Formula, Space group, System, Functional, Remark, Result
beta-Ga2O3, C2/m, "vanadium (V, which isn't a vacancy) on Ga's site, on the Ga site with 4 O neighbours at a mean 1.84 Å, net spin 0 μB at charge +2 and 1 μB at charge +1, in a metastable form at charge +1", DFT-HSE06, such energies were too low in their lab check, "vertical transition energy for radiative electron capture, initial charge state +2 0.95 eV; vertical optical ionization energy, electron to the conduction band, initial charge state +1 3.56 eV"
monoclinic HfO2, -, "O vacancy adjacent to C incorporated on the O sublattice, at O sites with 4 Hf neighbors (average 2.20 Å) and 3 Hf neighbors (average 2.08 Å), spin moment 1 μB in the +1 charge state and 0 μB in the 0 charge state", HISS, one charge is never the lowest (negative U); the host also self-traps holes; such values missed their lab check, "Eem for hole capture at q = 0 (vertical, if radiative) 1.89 eV; E_abs for hole photoemission to the valence band from q = +1 (vertical) 4.10 eV"
ordered Hf0.5Zr0.5O2, #7, "O vacancy adjacent to Si incorporated on the Hf sublattice, on the O sublattice with 2 Hf and 1 Zr neighbours, average bond length 2.11 Å, total magnetization 0 μB for q = +2 and 1 μB for q = +1", DFT-r2SCAN, one charge is never the lowest (negative U); the host also self-traps holes; such energies were too low in their lab check, "Eem for hole capture at q = +1 (vertical, if radiative) 2.20 eV"
zinc-blende GaAs, F-43m, "F on As's site, net spin 1 μB at charge +1 and 0 μB at charge 0", DFT-HSE06, one charge is never the lowest (negative U); it has rearranged away from the named sites; such energies were too low in their lab check, "vertical transition energy for radiative electron capture, initial charge state +1 0.21 eV; E_abs for hole photoemission to the valence band from q = +1 (vertical) 1.14 eV"